DFT results

r²SCAN+rVV10 gives a surface Co atom (bonded to 7 Si, and to Ti of the adsorbate; 0.5 Å below the adsorbate-free surface's top heavy atom) beside intact adsorbed TiBr4 on clean Si-Co-Si trilayer-terminated CoSi₂(111) (at a coverage of 0.91/nm²) (remark: partly dissociated, with a bond stretched by over 18%; at best metastable, as a reacted form is lower) a shortest bond length Co-Si of 2.20 Å, a longest bond length Co-Si of 2.45 Å and a bond length Co-Ti (to the adsorbate) of 2.38 Å.